Calculations on HfRuP [P-62m] with MACE-MPA-0 (machine-learned potential) yield an E_form of -1.09 eV per atom.